Calculated properties

- ordered ZnTe₀.₅Se₀.₅ [Cm]: DFT (PBEsol) min. optical phonon freq. at Γ (imag. as negative) 35.35 cm⁻¹
- NaLi₂Ta₃O₆ [Cm]: r2SCAN+rVV10 calculated E_gap 2.1 eV